ScHf3Co8 (R3m), (01-18) surface
functional: r²SCAN
E$_{surf}$: 2.5 J/m²

orthorhombic Ba$_{4}$ZnO(110) slab (No. 71)
functional: r²SCAN
remark: perhaps lowered by a distortion
E$_{surf}$: 0.4 J/m²

tetragonal ThRu$_{2}$Ge$_{2}$(001) slab (No. 139)
functional: r2SCAN+rVV10
E$_{surf}$: 1.6 J/m²

AlCl3 (C2/m), (110) surface
functional: r2SCAN+rVV10
E$_{surf}$: 0.1 J/m²